DFT results

According to r²SCAN, tetragonal Li2HgSiO4 (space group I-42m) has a lowest hole effective mass in any crystal direction of 1.15 m_0, a hole effective mass in the heaviest direction of 5.66 m_0, a valence-band DOS effective mass of 4.75 m_0, an energy separation between the highest and second-highest valence bands at the VBM k-point of 1.17 eV, a minimum energy spacing between the highest and second-highest valence bands near the band edge of 0.98 eV and a depth of the highest opposite-spin valence state below the valence band maximum of 0.00 eV.

At the r²SCAN level, rhombohedral InF3 (space group R-3c) shows a lowest hole effective mass in any crystal direction of 5.20 m_0, a hole effective mass in the heaviest direction of 6.39 m_0, a depth of the highest opposite-spin valence state below the valence band maximum of 0.00 eV and an energy separation between the highest and second-highest valence bands at the VBM k-point of 0.07 eV.